Simulation summary

DFT (r2SCAN) gives an In atom (neighbours O at 2.02, 2.04, 2.24, 2.26 and 2.37 Å; nearest metal Ga at 2.91 Å; 2.26 Å from the defect) at an O vacancy (charge +1; the missing O was bonded to 2 In and 2 Zn; nearest metals Zn at 1.9 Å, In at 2.2 Å, In at 2.3 Å, Zn at 2.5 Å and Zn at 3.2 Å) in a-InGaZnO$_4$ obtained at a quenching rate of 270 K ps⁻¹ (remark: not checked against measurements; a learned potential made the glass; this method's Ga and In couplings were 30 to 70% too small in two measured radicals; the isotropic part lacks core polarization; this form is never the stable one in HSE06) an A$_{iso}$(¹¹⁵In) of 288 MHz, a smallest-magnitude principal value of the ¹¹⁵In hyperfine tensor of 271 MHz, a middle eigenvalue of the In-115 hyperfine matrix (ordered by magnitude) of 274 MHz and a ¹¹⁵In HFCC (largest-magnitude principal component) of 320 MHz.